DFT results

When the Ca_Ga–Mn_Ga pair in wurtzite gallium nitride (charge 0, spin 3/2, about Cs symmetry, nucleus: Ga with 4 N at 1.92 to 1.97 Å, 3.23 Å from the atom with the most spin, mean of 2 alike) is calculated with r2SCAN on HSE06 geometries (remark: the sign means little, as η is near 1), the quadrupole coupling eQVzz/h of ⁶⁹Ga is 15.6 MHz. We ran r2SCAN on HSE06 geometries on the C_O–Mg_Ga pair in monoclinic gallium oxide (charge +2, spin 1/2, on the O site with 3 Ga at a mean 1.91 Å and the Ga site with 6 O at a mean 2.00 Å, about C1 symmetry, nucleus: Ga with 3 O at 1.81 to 1.86 Å and 1 C at 2.01 Å, 2.01 Å from the atom with the most spin) and found that its quadrupole coupling eQVzz/h of ⁶⁹Ga is -35.2 MHz and its net spin on the atom (in its Voronoi cell) is 0.013 electrons.